First-principles data

single NbOCl<sub>2</sub> sheet adopting the NbOI<sub>2</sub> crystal structure, at +4% strain along the metal-oxygen chain axis with the other axis held, relaxed from a polar start | r2SCAN+rVV10 (remark: not checked against measurements) | valence-band maximum (VBM) at S vs. vacuum above the slab -6.225 eV | energy of the conduction band bottom at Y with the top-side vacuum level set to zero -4.784 eV
alpha-quartz SiO2 (space group P3221), interstitial Al | r2SCAN with HSE06 band edges (remark: a lower state may be missing; a further charge may be stable) | highest thermodynamically stable charge state 3 e | lowest stable charge state -1 e
gas-phase dissociation SiH2Ph → SiH2 + Ph | CCSD(T)//ωB97X-D3(BJ) (remark: not checked against measurements) | bond cleavage energy at 0 K 3.25 eV
LaF<sub>3</sub> (0001), reaction La* + 3 F* + 2 C2H6(g) → La vacancy + LaF(C2H5)2(g) + 2 HF(g) at a top La atom (originally bonded to 9 F), 1.33 nm² surface cell | ωB97M-V//r2SCAN+rVV10 (remark: r2SCAN+rVV10 missed its lab check on which materials etch) | ΔE<sub>rxn</sub> per atom removed (overall reaction) 12.07 eV